First-principles data

Compound & Space group & System & Theory & Remark & Smallest-magnitude principal value of the ²⁷Al hyperfine tensor [MHz] & Intermediate-magnitude principal value of the ²⁷Al hyperfine tensor [MHz] & Aluminum-27 A-tensor principal value with the largest magnitude [MHz] \\
\hline
aluminium nitride & - & Cr on the Al site, charge -1, spin 2, about C3v symmetry, nucleus: Al with 4 N at 1.83 to 1.91 Å, 3.12 Å from the atom with the most spin, mean of 6 alike & HSE06 & the isotropic part lacks core polarization & 3.19 & 3.80 & 5.17 \\
corundum (aluminum(III) oxide) & - & C on the O site paired with Zr on the Al site, charge 0, spin 1/2, about C1 symmetry, nucleus: Al with 5 O at 1.87 to 2.05 Å and 1 C at 1.92 Å, 1.92 Å from the atom with the most spin & HSE06 & the isotropic part lacks core polarization & -34.2 & -35.4 & -36.3 \\
c-diindium trioxide & - & Al on the In site paired with Al on the In site, charge +1, spin 1/2, on the In site with 6 O at a mean 2.18 Å and the In site with 6 O at a mean 2.19 Å, about C1 symmetry, nucleus: Al with 6 O at 1.88 to 2.13 Å, part of the defect, 1.88 Å from the atom with the most spin & HSE06 & the isotropic part lacks core polarization & -24.9 & -27.7 & -28.2 \\
monoclinic HfO2 & P21/c & Al on Hf's site next to Nb on Hf's site, charge -1, spin 1/2, about C1 symmetry, nucleus: Al with 6 O at 1.85 to 2.11 Å, part of the defect, 3.77 Å from the atom with the most spin & HSE06 & the isotropic part lacks core polarization & 2.40 & 2.46 & 3.91 \\